1. near-interfacial O vacancy in the Al2O3/In0.5Ga0.5As(001) heterostructure (As-terminated substrate), 5.2 Å inside the amorphous Al2O3 layer from interface 1, the top As-terminated (001) In0.5Ga0.5As face: HSE (remark: one site in one model; one charge is only metastable; the glass itself may hold the carrier; a lower structure may be missing; this method missed its lab check) +2/+1 CTL relative to the In0.5Ga0.5As VBM 1.03 eV, +2/0 CTL relative to the In0.5Ga0.5As VBM 0.92 eV